GaSb (gallium(III) antimonide) (P6_3mc, no. 186), lattice fixed to that of InSb
functional: DFT (PBE)
remark: doubtful
shear modulus (Hill average): 20.18 GPa
Young's modulus (Hill average): 42.24 GPa
elastic constant C11: 43.93 GPa
elastic constant C12: 2.32 GPa
elastic constant C13: -0.32 GPa
elastic constant C33: 48.51 GPa
experiment: unstrained GaSb (zincblende, F-43m): shear modulus = 35.4 GPa (isotropic polycrystal average), Young's modulus = 88 GPa (isotropic polycrystal average)

CoPtPdNi (Pmmm, no. 47)
functional: EAM (force field)
shear modulus (Hill average): 59.48 GPa
Young's modulus (Hill average): 163.0 GPa
Poisson's ratio (Hill average): 0.370
longitudinal speed of sound in a polycrystal: 4.621 km/s
transverse speed of sound in a polycrystal: 2.097 km/s
elastic Debye temperature: 300.4 K

ordered Ta0.5Nb0.5N (Ama2, no. 40)
functional: SevenNet-l3i5 (machine-learned potential)
shear modulus (Hill average): 188.8 GPa
Young's modulus (Hill average): 476.9 GPa
highest zone-centre vibration of the computed cell: 660.0 cm⁻¹
energy relative to the P-6m2 order with 25% unlike pairs: -4.983 meV/atom
Poisson's ratio (Hill average): 0.263
longitudinal speed of sound in a polycrystal: 7.187 km/s

YGaN2 (P4/mmm, no. 123)
functional: PET-MAD-S 1.6 (machine-learned potential)
shear modulus (Hill average): 119.4 GPa
Young's modulus (Hill average): 292.9 GPa
elastic constant C11: 348.9 GPa
elastic constant C12: 89.45 GPa
elastic constant C13: 96.32 GPa
elastic constant C33: 346.0 GPa

TlGaF4 (I-4m2, no. 119)
functional: PET-MAD-S 1.6 (machine-learned potential)
shear modulus (Hill average): 10.78 GPa
Young's modulus (Hill average): 28.60 GPa
elastic constant C11: 47.69 GPa
elastic constant C12: 16.70 GPa
elastic constant C13: 20.63 GPa
elastic constant C33: 36.52 GPa

cubic perovskite lead hafnium oxide
functional: DFT (PBEsol)
shear modulus (Hill average): 92.81 GPa
Young's modulus (Hill average): 237.9 GPa
elastic constant C11: 357.8 GPa
elastic constant C12: 93.15 GPa
elastic constant C44: 72.96 GPa

In2GaAlS6 (R3)
functional: MACE-MPA-0 (machine-learned potential)
shear modulus (Hill average): 16.91 GPa
Young's modulus (Hill average): 47.01 GPa
elastic constant C11: 118.7 GPa
elastic constant C12: 71.29 GPa
elastic constant C13: 39.34 GPa
elastic constant C33: 111.5 GPa

TaNSe (P2_1/c, no. 14)
functional: MACE-MPA-0 (machine-learned potential)
shear modulus (Hill average): 61.23 GPa
Young's modulus (Hill average): 157.7 GPa
Poisson's ratio (Hill average): 0.288
longitudinal speed of sound in a polycrystal: 4.487 km/s
transverse speed of sound in a polycrystal: 2.449 km/s
elastic Debye temperature: 330.8 K